Simulation summary

| Compound | Symmetry | Case | Functional | Mean density of states in a window of roughly ±0.2 eV centred on EF [states/eV per atom] |
|---|---|---|---|---|
| (10-10)-oriented Ir1 Pt2 surface | P-3m1 | thickness t = 12.0 Å | DFT-HSE06 | 0.925 |